First-principles data

DFT (r2SCAN) gives an H atom (neighbours Zn at 1.65 Å (which has 3 O), Ga at 1.74 Å (4 O); nearest O at 2.40 and 2.57 Å) at interstitial H (charge -1; as H on metal; nearest metals Zn at 1.7 Å, Ga at 1.7 Å, Zn at 2.3 Å, Zn at 2.7 Å and Ga at 3.1 Å) in amorphous InGaZnO_x (In/Ga/Zn molar ratio 4/1/1) (remark: such values missed their lab check, which had only other elements; a learned potential made the glass; usually not the lowest form at this charge) a ²H C_Q of 0.055 MHz and a quadrupolar asymmetry parameter ηQ of 0.66.
HSE06 on r2SCAN geometries predicts that an H atom (neighbours In at 1.80 Å (which has 5 O), In at 1.92 Å (5 O); nearest O at 2.48 and 2.51 Å) at interstitial H (charge -1; as H on metal; nearest metals In at 1.8 Å, In at 1.9 Å, Ga at 2.8 Å, Ga at 3.2 Å and In at 3.5 Å) in amorphous In-Ga oxide (In:Ga = 3:1) (remark: such values missed their lab check, which had only other elements; a learned potential made the glass; usually not the lowest form at this charge) has a ²H C_Q of 0.066 MHz and a quadrupolar asymmetry parameter ηQ of 0.24.
LAK on r2SCAN geometries gives an H atom (neighbours Ga at 1.76 Å (which has 4 O), In at 1.97 Å (5 O); nearest O at 2.47 and 2.51 Å) at interstitial H (charge -1; as H on metal; nearest metals Ga at 1.8 Å, In at 2.0 Å, Ga at 2.9 Å, In at 2.9 Å and In at 3.0 Å) in amorphous InGaZnO₄ (remark: such values missed their lab check, which had only other elements; a learned potential made the glass; usually not the lowest form at this charge) a ²H C_Q of 0.052 MHz and a quadrupolar asymmetry parameter ηQ of 0.19.
HSE06 on r2SCAN geometries predicts that an H atom (of a hydroxyl; nearest O at 0.967 and 2.56 Å; its O has In at 2.17 Å (which has 6 O), In at 2.25 Å (6 O), In at 2.29 Å (6 O)) at interstitial H (charge +1; as a hydroxyl; nearest metals In at 2.7 Å, In at 2.7 Å, In at 2.8 Å, In at 3.2 Å and Ga at 3.4 Å) in amorphous In-Ga-Zn oxide (In:Ga:Zn = 2:1:1) (remark: such values missed their lab check, which had only other elements; a learned potential made the glass) has a ²H C_Q of 0.301 MHz and a quadrupolar asymmetry parameter ηQ of 0.03.